{"formula": "zinc-blende aluminium phosphide", "xc": "DFT-LDA", "hole mass (harmonic mean over directions) [m_e]": 0.347}
{"formula": "MgZnO2", "sg": "P-6m2", "xc": "GGA-PBEsol", "hole mass (harmonic mean over directions) [m_e]": 1.005, "shear modulus (Hill average) [GPa]": 51.80, "Young's modulus (Hill average) [GPa]": 138.8, "elastic constant C11 [GPa]": 195.9, "elastic constant C12 [GPa]": 138.0}
{"formula": "Ca4Se3S", "sg": "Pm-3m", "xc": "GGA-PBE", "hole mass (harmonic mean over directions) [m_e]": 0.415, "energy of mixing from CaS and CaSe in the Fm-3m structure [meV/atom]": 12.18}
{"formula": "wurtzite cadmium(II) selenide", "sg": "P63mc", "case": "under 3 GPa pressure", "xc": "WC", "hole mass (harmonic mean over directions) [m_e]": 0.172, "expt.": "CdSe (P63mc) at ambient pressure: hole mass = 0.6 m_e"}
{"formula": "Al2AsSb", "sg": "P-4m2", "case": "+0.75% biaxial strain in the (001) plane", "xc": "GGA-PBEsol", "hole mass (harmonic mean over directions) [m_e]": 0.182, "shear modulus (Hill average) [GPa]": 33.45, "Young's modulus (Hill average) [GPa]": 84.56, "elastic constant C11 [GPa]": 110.0, "elastic constant C12 [GPa]": 25.01}
{"formula": "Ba2BeN2", "sg": "I4/mmm", "xc": "r²SCAN", "remark": "doubtful", "hole mass (harmonic mean over directions) [m_e]": 0.882}
{"formula": "rock-salt lithium iodide", "xc": "GGA-PBEsol", "hole mass (harmonic mean over directions) [m_e]": 0.758}
{"formula": "Ca4Te3S", "sg": "Pm-3m", "xc": "DFT-LDA", "hole mass (harmonic mean over directions) [m_e]": 0.309}
{"formula": "AlBN2", "sg": "P-4m2", "case": "+1.5% shear deformation between [001] and [100]", "xc": "GGA-PBEsol", "remark": "doubtful", "hole mass (harmonic mean over directions) [m_e]": 0.875}
{"formula": "hexagonal trilithium phosphide", "case": "under biaxial strain of +2% in the (11-20) plane, other dimensions fixed", "xc": "GGA-PBE", "hole mass (harmonic mean over directions) [m_e]": 0.593}
{"formula": "InAl3P2As2", "sg": "P-4m2", "xc": "GGA-PBE", "hole mass (harmonic mean over directions) [m_e]": 0.261}
{"formula": "CaZn3O4", "sg": "P-43m", "xc": "GGA-PBE", "hole mass (harmonic mean over directions) [m_e]": 0.909}
{"formula": "rock-salt barium sulphide", "case": "-1% equibiaxial strain in (001)", "xc": "r2SCAN+D3(BJ)", "hole mass (harmonic mean over directions) [m_e]": 0.582, "energy relative to the unstrained cell [meV/atom]": 2.862, "mean in-plane stress, positive in tension [GPa]": -1.260}
{"formula": "ZnO", "sg": "F-43m", "xc": "GLLB-SC", "hole mass (harmonic mean over directions) [m_e]": 0.574, "expt.": "ZnO (wurtzite, P63mc): hole mass = 0.59 m_e"}
{"formula": "calcite calcium carbonate", "sg": "R-3c", "xc": "AM05", "hole mass (harmonic mean over directions) [m_e]": 2.458}
{"formula": "γ-CuBr", "sg": "F-43m", "xc": "r²SCAN", "hole mass (harmonic mean over directions) [m_e]": 0.637, "expt.": "hole mass = 1.4 m_e"}
{"formula": "Zn2STe", "sg": "R3m", "case": "-1.5% uniaxial strain along [0001]", "xc": "GGA-PBEsol", "hole mass (harmonic mean over directions) [m_e]": 0.199, "shear modulus (Hill average) [GPa]": 27.33, "Young's modulus (Hill average) [GPa]": 71.56, "elastic constant C11 [GPa]": 103.8, "elastic constant C12 [GPa]": 41.12}
{"formula": "B1 lithium chloride", "case": "under biaxial strain of +3.6% in the (001) plane, other dimensions fixed", "xc": "GGA-PBE", "remark": "doubtful", "hole mass (harmonic mean over directions) [m_e]": 1.234}
{"formula": "CsCl-type CsBr", "sg": "Pm-3m", "case": "at 4 GPa", "xc": "r2SCAN+D3(BJ)", "hole mass (harmonic mean over directions) [m_e]": 0.911}
{"formula": "6H-carborundum", "sg": "P63mc", "case": "uniaxially strained by +3% along [0001], zero transverse strain", "xc": "PBE+D3(BJ)", "hole mass (harmonic mean over directions) [m_e]": 0.691, "energy relative to the unstrained cell [meV/atom]": 14.49, "uniaxial stress, positive in tension [GPa]": 15.42, "expt.": "SiC (6H, P63mc): hole mass = 1 m_e (p-type, Hall measurements)"}
{"formula": "KSe3Br", "sg": "R3m", "xc": "r²SCAN", "remark": "doubtful", "hole mass (harmonic mean over directions) [m_e]": 2.076}
{"formula": "cristobalite-type boron orthophosphate", "sg": "I-4", "xc": "GGA-PBE", "remark": "doubtful", "hole mass (harmonic mean over directions) [m_e]": 3.704}
{"formula": "HgZn2S3", "sg": "P3m1", "xc": "GGA-PBEsol", "hole mass (harmonic mean over directions) [m_e]": 0.278, "shear modulus (Hill average) [GPa]": 25.70, "Young's modulus (Hill average) [GPa]": 68.72, "elastic constant C11 [GPa]": 105.7, "elastic constant C12 [GPa]": 48.96}
{"formula": "LiScS2", "sg": "R-3m", "case": "under 4 GPa pressure", "xc": "GGA-PBEsol", "hole mass (harmonic mean over directions) [m_e]": 0.619}
{"formula": "Li2CN2", "sg": "I4/mmm", "xc": "GGA-PBEsol", "hole mass (harmonic mean over directions) [m_e]": 1.108, "shear modulus (Hill average) [GPa]": 15.34, "Young's modulus (Hill average) [GPa]": 41.86, "elastic constant C11 [GPa]": 63.26, "elastic constant C12 [GPa]": 31.56}
{"formula": "antifluorite disodium oxide", "case": "under 5 GPa pressure", "xc": "GGA-PBEsol", "remark": "doubtful", "hole mass (harmonic mean over directions) [m_e]": 5.171}
{"formula": "perovskite potassium magnesium trifluoride", "sg": "Pm-3m", "xc": "PBEsol+D3(BJ)", "remark": "doubtful", "hole mass (harmonic mean over directions) [m_e]": 2.393}
{"formula": "TlYS2", "sg": "R-3m", "case": "fixed KYS2 cell", "xc": "GGA-PBEsol", "hole mass (harmonic mean over directions) [m_e]": 0.300}
{"formula": "delafossite ScCuO2", "sg": "R-3m", "xc": "GGA-PBE", "remark": "doubtful", "hole mass (harmonic mean over directions) [m_e]": 0.972}
{"formula": "CaBe2P2", "sg": "P-3m1", "xc": "revPBE", "hole mass (harmonic mean over directions) [m_e]": 0.272}
{"formula": "cubic aluminium arsenide", "case": "under 0.5 GPa pressure", "xc": "GGA-PBEsol", "hole mass (harmonic mean over directions) [m_e]": 0.234}
{"formula": "ScAlN2", "sg": "P-4m2", "xc": "WC", "hole mass (harmonic mean over directions) [m_e]": 1.940}